Simulation summary

TM run on MgHf2Rh4Zn (R-3m), neutral Rh vacancy (next to 4 Hf, 1 Mg and 3 Zn), 32-atom cell, from the pure elements (remark: doubtful: it includes the strain energy of another functional's geometry) finished: ΔEf = 2.8 eV
SevenNet-l3i5 (machine-learned potential) run on HfPdSi (Pnma), neutral Si-on-Pd antisite, 24-atom cell, from the pure elements finished: ΔEf = 1.4 eV